Computed values

| crystal | symmetry | case | functional | calculated band-gap energy [eV] |
|---|---|---|---|---|
| Mn4MoTi | F-43m | +1.6% (001) biaxial strain, out-of-plane dimension fixed | PBEsol | 0.0 |